Q: What does r2SCAN meta-GGA give for an O atom (bonded to 1 In, 1 Ga and 2 Zn; 3.62 Å from the defect) at interstitial H (charge +1; as a hydroxyl; nearest metals Zn at 2.3 Å, In at 2.6 Å, Ga at 2.6 Å, Zn at 2.7 Å and In at 3.0 Å) in amorphous InGaZnO4 quenched at 270 K/ps (remark: such values missed their lab check; a learned potential made the glass)?
A: The C_Q(¹⁷O) is 2.81 MHz and the asymmetry ηQ of the quadrupole coupling tensor is 0.60.